Simulation summary

## Mn6Fe7 (R-3m), (10-14) surface
r2SCAN meta-GGA results
surface energy: 2.17 J/m²

## orthorhombic Lu2ZrO5 (Cmcm, no. 63)
r2SCAN meta-GGA results
calculated least direct gap: 4.71 eV

## monoclinic Hg3Se2S (Cc, no. 9)
r2SCAN+rVV10 results
volume: 27.8 Å³ per atom

## AuAsS (Pca21)
GLLB-SC results
calculated excess of the least direct gap over the band gap in GLLB-SC: 0.29 eV

## orthorhombic CaB2C6 (Fmm2, no. 42)
Boltzmann equation in r2SCAN results
share of the lattice thermal conductivity that is tunnelling between modes at 300 K by the Boltzmann equation in r2SCAN: 0.92 %
ratio of the best direction's lattice thermal conductivity to the worst's at 300 K by the Boltzmann equation in r2SCAN: 8.26
lattice thermal conductivity in its worst direction at 300 K by the Boltzmann equation in r2SCAN: 10.13 W/(m K)
mean width of the phonons, as a share of their frequency, at 300 K by the Boltzmann equation in r2SCAN: 0.94 %
mean lattice thermal conductivity at 300 K by the Boltzmann equation in r2SCAN: 55.68 W/(m K)
mean lattice thermal conductivity in r2SCAN at 300 K in grains of 20 nm: 21.4 W/(m K)

## InVO4-III
BSE on r2SCAN results
linear dichroism of the O K edge: 3.25 Mb
depth of the O K edge's first peak under the conduction band by the Bethe-Salpeter equation: 2.7 eV

## triclinic AgSnF6 (P-1, no. 2)
HSE06 hybrid DFT results
remark: the magnetic order is undecided
net moment: 0.00 μB per atom

## (001) monoclinic HfTeO5 surface (C2/c, no. 15)
r2SCAN meta-GGA results
remark: may be polar
surface energy: 1.46 J/m²

## orthorhombic La2BiTe5 (Amm2, no. 38)
Meep, on r2SCAN+rVV10 results
wire-grid extinction ratio at 365 nm: 24.3 dB
wire-grid transmittance at 365 nm: 66 %

## tetragonal BaAlGeF (P4/nmm, no. 129)
r2SCAN meta-GGA results
shear modulus: 31 GPa
Young's modulus: 77 GPa

## CaBe2Ge2-type SmNi2As2
isotropic Eliashberg theory in r2SCAN results
superconducting temperature by isotropic Eliashberg theory in r2SCAN, with any correction for spin-orbit coupling: 0.6 K

## V2O3 (C2/c)
r2SCAN+U, with HSE06's ε∞ results
highest vibration at Γ, with the longitudinal shift: 767 cm⁻¹
largest principal refractive index: 2.45

## orthorhombic ScInS3 (Fddd, no. 70), temperature: 300
r2SCAN meta-GGA results
lattice thermal conductivity in its best direction at 300 K by the Boltzmann equation in r2SCAN: 2.70 W/(m K)
mean lattice thermal conductivity with one isotope of each element at 300 K by the Boltzmann equation in r2SCAN: 2.21 W/(m K)
share of the heat-carrying phonons' scattering that is by four-phonon collisions at 300 K by the Boltzmann equation in r2SCAN: 7.5 %
free path beyond which half of the heat is carried at 300 K by the Boltzmann equation in r2SCAN: 61.3 nm
lattice thermal conductivity along a at 300 K by the Boltzmann equation in r2SCAN: 2.70 W/(m K)
lattice thermal conductivity along b at 300 K by the Boltzmann equation in r2SCAN: 2.28 W/(m K)

## cubic Al3Ge (Pm-3m, no. 221)
linear response in r2SCAN results
electron-phonon coupling λ: 0.98

## monoclinic Pr2Tb3Ga4 (P21/c, no. 14)
r2SCAN+rVV10, for the best-conducting or the mean polarisation results
remark: above a zero of ε1 at 0.18 eV that is too damped to count
energy of the lowest plasmon for the best-conducting or the mean polarisation: 13.21 eV

## orthorhombic Ca2ZrO4 (Pbca, no. 61)
HSE06 hybrid DFT results
calculated band gap: 5.55 eV

## monoclinic Ti8C3N4 (C2/m, no. 12)
r2SCAN meta-GGA results
mean ε2 of the transitions between bands from 800 to 2500 nm: 34.4
mean absorption of a small sphere in water from 700 to 1350 nm: 5.9 μm² per μm³
mean absorption of a small sphere in water from 400 to 700 nm: 18.4 μm² per μm³

## (332) tetragonal Ni2B surface (I4/mcm, no. 140), spin-unpolarized
r2SCAN meta-GGA results
surface energy: 2.54 J/m²

## BiMnO3 (Pnma)
r2SCAN+U results
remark: without scattering by spins
lattice thermal conductivity along a at 300 K by the Boltzmann equation in r2SCAN+U: 1.87 W/(m K)
lattice thermal conductivity along b at 300 K by the Boltzmann equation in r2SCAN+U: 2.56 W/(m K)
lattice thermal conductivity along c at 300 K by the Boltzmann equation in r2SCAN+U: 1.59 W/(m K)
lattice thermal conductivity in its best direction at 300 K by the Boltzmann equation in r2SCAN+U: 2.56 W/(m K)
mean lattice thermal conductivity with one isotope of each element at 300 K by the Boltzmann equation in r2SCAN+U: 2.01 W/(m K)

## tetragonal Cd2GeSiP4 (I-4, no. 82)
Boltzmann equation in r2SCAN results
share of the lattice thermal conductivity that is tunnelling between modes at 300 K by the Boltzmann equation in r2SCAN: 0.43 %
ratio of the lattice thermal conductivity in r2SCAN at 300 K in the best direction to that in the worst: 1.08
lattice thermal conductivity in r2SCAN at 300 K in the worst direction: 12.36 W/(m K)
mean width of the phonons, as a share of their frequency, in r2SCAN at 300 K: 0.9 %
mean lattice thermal conductivity at 300 K by the Boltzmann equation in r2SCAN: 13.00 W/(m K)

## trigonal Ca3Bi2 (P-3m1, no. 164)
r2SCAN+rVV10 results
volume: 35.0 Å³ per atom

## β1-NdMg3
DFT (PBEsol) results
phonon-limited resistivity at 300 K along the best direction: 20.48 μΩ cm
ratio of the highest to the lowest resistivity by direction: 1.00
phonon-limited resistivity at 77 K by Ziman's formula: 3.76 μΩ cm
rise of the phonon-limited resistivity with temperature at 300 K: 0.355 % per K
Drude lifetime of the electrons at 300 K: 12.9 fs
plasma energy in PBEsol: 4.30 eV

## tetragonal ordered Mg0.25Zn0.75Te (I-42m, no. 121)
Boltzmann equation in r2SCAN+rVV10 results
share of the lattice thermal conductivity that is tunnelling between modes at 300 K by the Boltzmann equation in r2SCAN: 0.71 %
ratio of the best direction's lattice thermal conductivity to the worst's at 300 K by the Boltzmann equation in r2SCAN: 1.03
lattice thermal conductivity in its worst direction at 300 K by the Boltzmann equation in r2SCAN: 12.75 W/(m K)
mean width of the phonons, as a share of their frequency, at 300 K by the Boltzmann equation in r2SCAN: 1.03 %
mean lattice thermal conductivity in r2SCAN with dispersion forces at 300 K: 13.0 W/(m K)

## (100) monoclinic InSbTe4 surface (C2/m, no. 12)
r2SCAN+rVV10 results
work function: 5.30 eV

## monoclinic NdGaC (C2/m, no. 12)
r2SCAN meta-GGA results
product of λ and the phonons' mean square energy in r2SCAN: 364 meV²
logarithmic mean energy of the phonons that couple in r2SCAN: 19.7 meV

## tetragonal HfTiSb (I4/mmm, no. 139)
r2SCAN, with independent particles results
film's extinction coefficient k at 365 nm: 2.09
film's refractive index n at 365 nm: 2.64

## (012) double perovskite Sr2FeSbO6 surface (P21/c, no. 14)
r2SCAN+U results
surface energy: 1.46 J/m²

## (105) tetragonal Ba2Zn3As2O2 surface (I4/mmm, no. 139)
r2SCAN meta-GGA results
ionization potential: 3.38 eV

## monoclinic Cd2Zn2TeSe3 (C2, no. 5)
HSE06 hybrid DFT results
calculated least direct gap: 1.78 eV

## (10-11) rhombohedral Y2Ni3Ir surface (R-3m, no. 166), spin-unpolarized
DFT (PBEsol) results
surface energy: 1.89 J/m²

## tetragonal Zn2SiO4 (I-42d, no. 122), temperature: 300
Boltzmann equation in the hybrid HSE06 results
mean lattice thermal conductivity at 300 K by the Boltzmann equation in HSE06: 12.47 W/(m K)
lattice thermal conductivity in its worst direction at 300 K by the Boltzmann equation in HSE06: 12.29 W/(m K)
ratio of the best direction's lattice thermal conductivity to the worst's at 300 K by the Boltzmann equation in HSE06: 1.05
mean width of the phonons, as a share of their frequency, at 300 K by the Boltzmann equation in HSE06: 1.25 %
share of the lattice thermal conductivity that is tunnelling between modes at 300 K by the Boltzmann equation in HSE06: 2.09 %

## Rb8SnO6 (P63cm)
r2SCAN meta-GGA results
net moment: 0.00 μB per atom